According to PET-MAD-S 1.6+D3(BJ) (machine-learned potential), Rb2SiH5F (I4mm) (remark: without LO-TO splitting) has a top zone-centre optical mode of 1870 cm⁻¹. According to DFT (r2SCAN), a (001)-oriented surface of TiNi4P2 (titanium nickel phosphide) (P42/mnm) (7.0 Å film) has a near-Fermi-level density of states (DOS, window half-width ≈ 0.2 eV) of 0.817 states/eV per atom. At the DFT (LDA) level, ordered CsRbAgP0.5As0.5 (Pm) (remark: doubtful: it includes the strain energy of another functional's geometry) shows a formation energy referenced to the Amm2 phases of Cs4Ag2PAs and Rb4Ag2PAs of 1.617 meV/atom. At the DFT (r2SCAN) level, a (100)-oriented surface of dizirconium silicide (I4/mmm) (5.8 Å film) shows a vacuum work function of 3.48 eV. According to DFT (PBEsol), a neutral Fe antisite on the Rh site (Fe_Rh) in intermetallic Fe7Rh (Im-3m) (32-atom cell) has a near-Fermi-level density of states (DOS, window half-width ≈ 0.4 eV) of 0.905 states/eV per atom, a spin polarization ratio near the Fermi energy of 21.75 %, a total magnetization of the cell of 71.18 Bohr magnetons and a highest spin moment of any atom of 2.504 Bohr magnetons. According to optB88-vdW, the neutral vanadium vacancy (Vac_V) (14-fold site) in intermetallic V8W5 (R-3m) (52-atom cell, V-rich) (remark: doubtful: it includes the strain energy of another functional's geometry) has a defect formation energy of 2.25 eV. At the r2SCAN+SOC level, Nb2Ru2CN (Imma) shows a volume of 12.1 Å³ per atom. According to hybrid DFT (HSE06), the (010) surface of Ti4Ni2P3 (Amm2) (21.4 Å film) has a near-Fermi-level density of states (DOS, window half-width ≈ 0.2 eV) of 0.381 states/eV per atom.